We ran r²SCAN on AuPdTiZn (F-43m, No. 216) and found that its absorption of a small sphere in water (400 to 700 nm) is 16 μm²/μm³ and its absorption of a small sphere in water (700 to 1350 nm) is 7.6 μm²/μm³.
We ran r2SCAN+rVV10 on Sn4Sb3Se (Cmmm) and found that its absorption of a small sphere in water (400 to 700 nm) is 8.0 μm²/μm³ and its absorption of a small sphere in water (700 to 1350 nm) is 2.7 μm²/μm³.
When Al3Cu2Hf2PdZr (Amm2, No. 38) is calculated with r²SCAN, the absorption of a small sphere in water (400 to 700 nm) is 14 μm²/μm³ and the absorption of a small sphere in water (700 to 1350 nm) is 5.2 μm²/μm³.
We ran r²SCAN on Dy2Al (Pnma) and found that its absorption of a small sphere in water (400 to 700 nm) is 17 μm²/μm³ and its absorption of a small sphere in water (700 to 1350 nm) is 5.3 μm²/μm³.